CH2CH(CH2)O* dissociation to CH2CH(CH)O* + H* at the (321) surface of molybdenum; optB88-vdW//rev-vdW-DF2 (remark: the same calculation in rev-vdW-DF2 missed its lab check); activation barrier relative to the adsorbed reactant: 0.95 eV
CH2C(C)C(C)CHCHCC* → CH2C(C)C(C)CHCHC* + C* on Ru(0001); RPBE//rev-vdW-DF2; activation barrier relative to the adsorbed reactant: 0.97 eV